Simulation summary

DFT-HSE06 predicts that a neutral Ti vacancy in Ta2TiC2Si in I4mm (30-atom cell, from the pure elements) (remark: doubtful: it includes the strain energy of another functional's geometry) has a defect formation energy of 7.14 eV.
LAK gives a neutral C interstitial in Cr8Ru in I4/mmm (27-atom cell, Ru-rich) (remark: doubtful: it includes the strain energy of another functional's geometry) a defect formation energy of 2.25 eV.
MACE-MPA-0+D3(BJ) (machine-learned potential) gives V_Sb⁰ (site 4 of 4) in In₃AsSb₂ in P3m1, #156 (36-atom cell, from the pure elements) a defect formation energy of 1.41 eV.
DFT-HSE06 predicts that V_Sc⁰ (13-fold site) in YSc₂Zn in P4mm, #99 (32-atom cell, from the pure elements) (remark: doubtful: it includes the strain energy of another functional's geometry) has a defect formation energy of 1.95 eV.
DFT-HSE06 gives V_La⁰ in LaSc₂NO₂ in P3̄m1, #164 (54-atom cell, from the pure elements) (remark: doubtful: it includes the strain energy of another functional's geometry) a defect formation energy of 0.69 eV.
AM05 predicts that a neutral H interstitial in AuCu7Sn8 in P2/m (32-atom cell, from the pure elements) (remark: doubtful: it includes the strain energy of another functional's geometry) has a defect formation energy of 0.71 eV.
DFT (LDA) predicts that a neutral H interstitial in YAgPd6O8 in Pm-3 (32-atom cell, from the pure elements) (remark: doubtful: it includes the strain energy of another functional's geometry) has a defect formation energy of 0.16 eV.
DFT-r2SCAN predicts that a neutral Co vacancy (next to 10 Co and 2 Ni) in Co8Ni in I4/mmm (27-atom cell, Co-rich) has a defect formation energy of 1.70 eV.